Computed values

1. Ba2TiNbO6 (P4/mmm), neutral O vacancy (next to 1 Nb and 1 Ti), 30-atom cell: PBEsol DOS within ~0.4 eV of E_F 0.306 states/eV per atom
2. tetragonal MgHf2Zr (P4mm): PBEsol E_form 0.0 eV/atom
3. hexagonal Sc6RhAs2 (P-62m), (10-10) surface, film thickness 6.3 Å: HSE06 DOS within ~0.2 eV of E_F 0.674 states/eV per atom
4. Ga3Al5As8 (Pm), neutral As vacancy (site 8 of 8), 32-atom cell, from the pure elements: HSE06 (remark: doubtful: it includes the strain energy of another functional's geometry) E_form 4.1 eV
5. TaFePt2 (I4/mmm), (100) surface, 3.8 Å film: r2SCAN net magnetization 0.8 μ_B/atom
6. Ga6AlAs7 (I-4m2): HSE06 computed widest band gap in the vicinity of the Fermi level 1.460 eV, computed electronic gap between occupied and empty levels 1.460 eV
7. RbNbAsO5Cl (P4/nmm), (100) surface, 6.7 Å film: HSE06 computed E_g^dir 5.178 eV
8. Zn5TeS2Se2 (P1): PET-MAD-S 1.6 (machine-learned potential) Voigt–Reuss–Hill shear modulus 30.18 GPa, E_VRH 77.94 GPa, maximum zone-centre phonon frequency ω_max of the modelled cell 301.3 1/cm, enthalpy of mixing ΔH_mix from the C2 end members Zn5S3Se2 and Zn5Te3Se2 15.30 meV/atom, Poisson's ratio ν_H in the Hill approximation 0.291, longitudinal sound speed in the polycrystalline material 4.525 km s⁻¹
9. CaPtAs (Pmc21), Hf substituting for Ca (next to 4 As and 6 Pt), 1 in 8: MS1 computed electronic gap between occupied and empty levels 0.000 eV
10. hexagonal Ti3IrRhIn3 (P-6): r2SCAN DOS within ~0.4 eV of E_F 0.527 states/eV per atom
11. tetragonal HoVO4 (holmium orthovanadate) (I41/amd), (110) surface, film thickness 7.5 Å: PET-OMat-S+D3(BJ) (machine-learned potential) surface energy 1.0 J/m^2
12. monoclinic Bi3SbTe6 (P21/m), (010) surface, film thickness 8.6 Å: BEEF-vdW computed E_g^dir 0.935 eV
13. trigonal KRhSe2 (P-3m1), (10-10) surface, film thickness 9.9 Å: WC (remark: doubtful: it includes the strain energy of another functional's geometry) surface energy 0.6 J/m^2
14. YTiCu2Pd4 (Pmm2): MS-PBEl DOS within ~0.4 eV of E_F 0.522 states/eV per atom
15. monoclinic Li2BrI (Cm): WC (remark: doubtful) hole effective mass (harmonic mean over directions) 1.223 m₀
16. trigonal GaAl3N3As (P3m1), (11-20) surface, film thickness 8.2 Å: HSE03+SOC (remark: doubtful: it includes the strain energy of another functional's geometry) surface energy 0.6 J/m^2
17. monoclinic Mg3CdSn2O8 (C2/m), substitutional Al on the Sn site, 1 out of 4: HSE06 computed widest band gap in the vicinity of the Fermi level 2.387 eV, computed electronic gap between occupied and empty levels 0.642 eV, net spin magnetic moment per cell 1 Bohr magnetons, maximum local spin moment 0.252 Bohr magnetons
18. ZrV2Te6, substitutional Bi on the Te site (next to 2 V and 1 Zr) in a sheet, 1 out of 18: HSE06 (remark: doubtful) net spin magnetic moment per cell 10.27 Bohr magnetons
19. orthorhombic In2SeS (Pmn21): HSE06+D3 computed E_g^dir 1.519 eV
20. rhombohedral VMo4 (R-3m), (0001) surface, film thickness 13.4 Å: r²SCAN+SOC E_vac − E_F 3.9 eV
21. 1T-tin diselenide (P-3m1), substitutional vanadium on the Sn site, 11.1% V-doped: rev-vdW-DF2 (remark: doubtful: the moment doesn't fit the electron count, so bands are partly filled on this k-mesh) computed electronic gap between occupied and empty levels 0.000 eV
22. tetragonal CaZn2Al2 (P4/nmm), (110) surface, film thickness 4.1 Å: OFR2 DOS within ~0.2 eV of E_F 0.535 states/eV per atom
23. Rh3PtAl4 (P4/mmm): rMS-RPBEl (remark: doubtful: it includes the strain energy of another functional's geometry) E_form -1.1 eV/atom
24. monoclinic MnPt2Se6 (C2/m), 2D slab, number of layers: 1: r²SCAN+rVV10 electron affinity χ 4.9 eV